First-principles data

HSE06 predicts that Al2Cu2GaNiTi3 in Amm2 has a volume per atom of 14.2 Å^3/atom.